Simulation summary

compound & space group & system & theory & remark & ΔE$_{rxn}$ per atom removed (overall reaction) [eV] \\
\hline
solid ZrF$_4$ & C2/c & etch reaction ZrF4(s) + 3 Hdmae(g) → ZrF(dmae)3(g) + 3 HF(g) (dmae = 2-dimethylaminoethoxide) & rev-vdW-DF2//r2SCAN+rVV10 & only r2SCAN+rVV10 has a lab check's verdict & 2.13 \\
fluorinated m-ZrO$_2$($\bar{1}$11) with 18.0 F/nm² & - & reaction Zr* + 4 F* + 2 Hhfac(g) → Zr vacancy + ZrF2(hfac)2(g) + 2 HF(g) at a top Zr atom (originally bonded to 6 F; already out on the surface, 6.4 Å from its lattice site), on a reconstructed surface, cell area 1.33 nm² & ωB97M-V//r2SCAN+rVV10 & r2SCAN+rVV10 missed its lab check on which materials etch; the last uptake includes an O atom's return to its site; the surface has many rebuilt forms, and lower ones may exist; the surface is metastable, as it has a lower form & 2.02 \\
β-ZrF$_4$(100) with one ZrF$_4$ adunit & - & reaction Zr* + 4 F* + 4 CH3OH(g) → Zr(OCH3)4(g) + 4 HF(g) at the added Zr atom (originally bonded to 6 F), 1.54 nm² slab cell & RPBE//r2SCAN+rVV10 & r2SCAN+rVV10 missed its lab check on which materials etch & 1.92 \\
GaF3(01-12) at its sixfold site & - & reaction Ga* + 3 F* + 3 Hhfac(g) → Ga vacancy + Ga(hfac)3(g) + 3 HF(g) at a top Ga atom (originally bonded to 6 F), 2.01 nm² cell & r2SCAN+rVV10 & this method missed its lab check on which materials etch & 3.07 \\
MgF$_2$(110) & - & reaction Mg* + 2 F* + Hdmae(g) → Mg vacancy + MgF(dmae)(g) + HF(g) (dmae = 2-dimethylaminoethoxide) at a top Mg atom (originally bonded to 5 F), 1.58 nm² slab cell & HSE06-D3(BJ)//r2SCAN+rVV10 & r2SCAN+rVV10 missed its lab check on which materials etch & 5.75 \\
α-AlF$_3$(01$\bar{1}$2) at the hexacoordinated surface site & - & reaction Al* + 3 F* + 2 N2H4(g) → Al vacancy + AlF3(N2H4)2(g) at a top Al atom (originally bonded to 6 F), 1.92 nm² slab cell & rev-vdW-DF2//r2SCAN+rVV10 & not checked against measurements & 2.13 \\
solid LaCl$_3$ & P63/m & etch reaction LaCl3(s) + 3 NH3(g) → La(NH2)3(g) + 3 HCl(g) & ωB97M-V//r2SCAN+rVV10 & only r2SCAN+rVV10 has a lab check's verdict & 8.31 \\